Simulation summary

rev-vdW-DF2 gives the reaction CoCl2* → CoCl* + Cl* on Si-terminated CoSi2(111) precovered with 6.3 I per nm² (1.12 nm² cell) (remark: the layer has a lower arrangement that the search missed; the saddle has no imaginary mode on a rigid slab; counts from the reactant's rearranged layer; the top may be too high, as its layer is in a higher form than the reactant's) a Co-Cl bond length in the transition state (breaking bond) of 3.03 angstrom, a net atomic Bader charges summed over the adsorbate in the transition state of -0.97 e and a ZPE difference between transition state and initial state of -0.02 eV.